According to r2SCAN+rVV10, a surface Ni atom (bonded to 6 Al and 4 Ni, and to Si of the adsorbate; 0.1 Å below the adsorbate-free surface's top heavy atom) beside reacted SiMeCl3 (split into CH3Cl2Si (on Ni) and Cl (on Al and Ni)) on bare NiAl(110) (coverage 1.08 per nm²) (remark: other products may be lower) has a shortest bond length Ni-Al of 2.43 Å, a longest bond length Ni-Al of 2.51 Å, a shortest bond length Ni-Ni of 2.80 Å, a longest bond length Ni-Ni of 2.95 Å and a bond length Ni-Si (to the adsorbate) of 2.18 Å.